S (one atom) on suspended graphene with a 21.8° tilt boundary of pentagons and heptagons (at the landing position) was studied in r2SCAN+rVV10, where its distance from the centre plane of the sheet equals 2.04 Å, its Bader effective charge of S equals -0.11 e, its on-site magnetic moment of S within the PAW radius equals 0.00 μB, its closest S···C contact distance between guest and sheet equals 1.90 Å, its maximum atomic displacement Δr_max within the membrane equals 0.67 Å and its total spin magnetic moment equals 0.00 μB.

Within r2SCAN+rVV10, one F atom on free-standing monolayer h-BN with a four-atom hole (one N and its three neighbours) (where it lands) (remark: bonds of the sheet break open) is found to have a distance from the centre plane of the sheet of 1.14 Å, a Bader effective charge of F of -0.84 e, an on-site magnetic moment of F within the PAW radius of 0.00 μB, a closest F···B contact distance between guest and sheet of 1.35 Å, a maximum atomic displacement Δr_max within the membrane of 1.28 Å and a total spin magnetic moment of 1 μB.